{"formula": "TiPdGe", "sg": "Pnma, No. 62", "xc": "PET-OMat-S (machine-learned potential)", "shear modulus (Hill average) [GPa]": 63.66, "Young's modulus (Hill average) [GPa]": 167.4, "Poisson's ratio (Hill average)": 0.315, "longitudinal speed of sound in a polycrystal [km/s]": 5.441, "transverse speed of sound in a polycrystal [km/s]": 2.826, "elastic Debye temperature [K]": 375.6}
{"formula": "Fe4Ir3Ni", "sg": "I4/mmm, No. 139", "xc": "SevenNet-l3i5 (machine-learned potential)", "remark": "not the ground state; doubtful: it relaxed to a cell whose proportions differ from the given one's by over 8%", "shear modulus (Hill average) [GPa]": 48.12, "Young's modulus (Hill average) [GPa]": 130.8, "elastic constant C11 [GPa]": 228.8, "elastic constant C12 [GPa]": 95.04, "elastic constant C13 [GPa]": 147.9, "elastic constant C33 [GPa]": 157.0}
{"formula": "Ni4ZnGaN2", "sg": "P-6m2, No. 187", "xc": "PET-OMat-S (machine-learned potential)", "shear modulus (Hill average) [GPa]": 49.95, "Young's modulus (Hill average) [GPa]": 134.9, "elastic constant C11 [GPa]": 190.8, "elastic constant C12 [GPa]": 111.0, "elastic constant C13 [GPa]": 131.8, "elastic constant C33 [GPa]": 248.6}
{"formula": "Mg3CdZnSeTe4", "sg": "Cm, No. 8", "xc": "DFT (PBEsol)", "shear modulus (Hill average) [GPa]": 14.12, "Young's modulus (Hill average) [GPa]": 37.95, "Poisson's ratio (Hill average)": 0.344, "longitudinal speed of sound in a polycrystal [km/s]": 3.629, "transverse speed of sound in a polycrystal [km/s]": 1.769}
{"formula": "CoCu", "sg": "Amm2", "xc": "PET-OMat-S (machine-learned potential)", "shear modulus (Hill average) [GPa]": 64.18, "Young's modulus (Hill average) [GPa]": 170.7, "Poisson's ratio (Hill average)": 0.330, "longitudinal speed of sound in a polycrystal [km/s]": 5.308, "transverse speed of sound in a polycrystal [km/s]": 2.676, "elastic Debye temperature [K]": 397.5}
{"formula": "PtCu6Ge", "sg": "P-6m2, No. 187", "xc": "SevenNet-l3i5 (machine-learned potential)", "shear modulus (Hill average) [GPa]": 36.15, "Young's modulus (Hill average) [GPa]": 100.5, "elastic constant C11 [GPa]": 208.4, "elastic constant C12 [GPa]": 142.7, "elastic constant C13 [GPa]": 115.1, "elastic constant C33 [GPa]": 217.1}
{"formula": "AlCo2Cu4", "sg": "P1, No. 1", "xc": "EAM (force field)", "shear modulus (Hill average) [GPa]": 33.91, "Young's modulus (Hill average) [GPa]": 90.34, "Poisson's ratio (Hill average)": 0.332, "longitudinal speed of sound in a polycrystal [km/s]": 4.178, "transverse speed of sound in a polycrystal [km/s]": 2.095, "elastic Debye temperature [K]": 303.4}
{"formula": "Li2FeGeSe4", "sg": "Pmn2_1, No. 31", "xc": "PET-OMat-S (machine-learned potential)", "shear modulus (Hill average) [GPa]": 14.04, "Young's modulus (Hill average) [GPa]": 37.08, "Poisson's ratio (Hill average)": 0.321, "longitudinal speed of sound in a polycrystal [km/s]": 3.648, "transverse speed of sound in a polycrystal [km/s]": 1.874, "elastic Debye temperature [K]": 217.2}
{"formula": "La6Sb3PSe2", "sg": "C2/m, No. 12", "case": "cell parameters taken from La6As3PSe2", "xc": "MACE-MPA-0 (machine-learned potential)", "shear modulus (Hill average) [GPa]": 39.01, "Young's modulus (Hill average) [GPa]": 101.3, "Poisson's ratio (Hill average)": 0.298, "longitudinal speed of sound in a polycrystal [km/s]": 4.520, "transverse speed of sound in a polycrystal [km/s]": 2.424, "elastic Debye temperature [K]": 262.5}
{"formula": "NiRuCu3", "sg": "Imm2, No. 44", "xc": "SevenNet-l3i5 (machine-learned potential)", "shear modulus (Hill average) [GPa]": 51.74, "Young's modulus (Hill average) [GPa]": 142.0, "Poisson's ratio (Hill average)": 0.372, "longitudinal speed of sound in a polycrystal [km/s]": 5.155, "transverse speed of sound in a polycrystal [km/s]": 2.324, "elastic Debye temperature [K]": 339.4}
{"formula": "Pd6AuLi", "sg": "P4/mmm, No. 123", "xc": "PET-MAD-S 1.6 (machine-learned potential)", "shear modulus (Hill average) [GPa]": 39.23, "Young's modulus (Hill average) [GPa]": 107.6, "elastic constant C11 [GPa]": 165.0, "elastic constant C12 [GPa]": 131.8, "elastic constant C13 [GPa]": 123.3, "elastic constant C33 [GPa]": 170.0}
{"formula": "Sr2LuSbO6", "sg": "C2/m", "xc": "DFT (r2SCAN)", "shear modulus (Hill average) [GPa]": 74.77, "Young's modulus (Hill average) [GPa]": 193.0, "Poisson's ratio (Hill average)": 0.291, "longitudinal speed of sound in a polycrystal [km/s]": 6.093, "transverse speed of sound in a polycrystal [km/s]": 3.310}
{"formula": "Ga4AlAs2Sb3", "sg": "Imm2, No. 44", "xc": "PET-OMAD-S (machine-learned potential)", "shear modulus (Hill average) [GPa]": 31.07, "Young's modulus (Hill average) [GPa]": 78.37, "Poisson's ratio (Hill average)": 0.261, "Vickers hardness (empirical estimate) [GPa]": 4.692, "longitudinal speed of sound in a polycrystal [km/s]": 4.294, "transverse speed of sound in a polycrystal [km/s]": 2.441}
{"formula": "CuGa2AsS2", "sg": "I-4m2, No. 119", "xc": "PET-MAD-S 1.6 (machine-learned potential)", "shear modulus (Hill average) [GPa]": 35.73, "Young's modulus (Hill average) [GPa]": 91.89, "elastic constant C11 [GPa]": 130.8, "elastic constant C12 [GPa]": 29.03, "elastic constant C13 [GPa]": 56.01, "elastic constant C33 [GPa]": 99.78}
{"formula": "Ge7C", "sg": "Pmm2, No. 25", "xc": "PET-OMat-S (machine-learned potential)", "shear modulus (Hill average) [GPa]": 49.23, "Young's modulus (Hill average) [GPa]": 119.2, "Poisson's ratio (Hill average)": 0.211, "Vickers hardness (empirical estimate) [GPa]": 7.434, "longitudinal speed of sound in a polycrystal [km/s]": 5.043, "transverse speed of sound in a polycrystal [km/s]": 3.052}
{"formula": "Fe7Co", "sg": "R-3m, No. 166", "xc": "SevenNet-0 (machine-learned potential)", "shear modulus (Hill average) [GPa]": 43.27, "Young's modulus (Hill average) [GPa]": 112.3, "elastic constant C11 [GPa]": 205.7, "elastic constant C12 [GPa]": 62.05, "elastic constant C13 [GPa]": 25.77, "elastic constant C33 [GPa]": 198.4}